First-principles data

formula  case  theory  remark  share of the named motion in the band [%]
α-cristobalite SiO2(101) with 4.9 single silanols per nm²  band of the bend of OH bonded to Si (mixed with the symmetric Si-O stretch of OH bonded to Si; the 3rd highest in wavenumber of 3 such; one mode per cell) at the reacting site after the step Si-O-H* + HfCl4 → Si-O-HfCl3* + HCl (earlier: SiCl4 binds at O-H and loses Cl as HCl, then H2O replaces the grafted group's Cl with OH, releasing HCl (three times)), 1.6 nm² cell  r2SCAN+rVV10  the product may have lower forms  69